First-principles data

molybdenum in #229, randomly distributed substitutional Cl on Mo sites, 12.0 for every 100 atomic sites of the perfect crystal | DFT-PBEsol (remark: many defects may have changed form on relaxing) | theoretical density: 9.60 g/cm3 | volume change relative to the perfect crystal with the same number of lattice sites (uncertainty at least 0.5 percentage points): 0.8 %
tungsten in #229, randomly distributed substitutional Pt on W sites, 12.0 for every 100 atomic sites of the perfect crystal | DFT-PBEsol | theoretical density: 19.8 g/cm3 | volume change relative to the perfect crystal with the same number of lattice sites (uncertainty at least 0.5 percentage points): -0.1 %
NiAl in Pm-3m, randomly placed Ag atoms on Al sites, 11.8 per 100 lattice sites, or 24% of the Al sites | DFT-PBEsol | theoretical density: 7.16 g/cm3 | volume change relative to the perfect crystal with the same number of lattice sites (uncertainty at least 0.5 percentage points): 4.0 %
solid Y(C15H26NSi)(C4H14NSi2)2 (C15H26NSi has SMILES Cc1c(C)c(C)[c-]([Si](C)(C)N2CCCC2)c1C, C4H14NSi2 has SMILES C[SiH](C)[N-][SiH](C)C), molecular crystal, space group P21/c, 4 formula units per primitive cell | rev-vdW-DF2 | crystal density: 1.248 g/cm3 | length of the crystallographic unique axis: 19.038 angstrom
P21/c monoclinic ZrO₂ with cation-site Y (6.25%) and anion-site Cl (3.12%), fully relaxed, single Zr₃₀Y₂O₆₂Cl₂ SQS | r²SCAN+rVV10 | calculated density: 5.801 g/cm3 | effective polar phonon wavenumber: 335 cm⁻¹
wurtzite ZnO with 25% Cd on the cation sublattice, (0001) layer biaxially strained by -3%, one Zn₃₆Cd₁₂O₄₈ quasirandom cell, no configurational averaging | r²SCAN+rVV10 | calculated density: 6.279 g/cm3 | effective polar optical phonon frequency in the plane normal to c: 393 cm⁻¹ | effective frequency of polar phonons polarized along c: 405 cm⁻¹
solid Ga(C8H13O3)3 (C8H13O3 has SMILES CC([O-])=CC(=O)OC(C)(C)C), molecular crystal, space group P21/c, Z = 4 in the primitive cell, hypothetical structure based on the Al analogue | rev-vdW-DF2 | crystal density: 1.382 g/cm3 | length of the crystallographic unique axis: 15.984 angstrom
copper in #225, randomly distributed substitutional Ir on Cu sites, 12.0 for every 100 atomic sites of the perfect crystal | DFT-PBEsol | theoretical density: 11.2 g/cm3 | volume change relative to the perfect crystal with the same number of lattice sites (uncertainty at least 0.5 percentage points): 4.1 %